First-principles data

r²SCAN gives orthorhombic palladium(IV) fluoride (PdF₄) [Cmce] (non-spin-polarized) a calculated electronic band gap of 0.0 eV.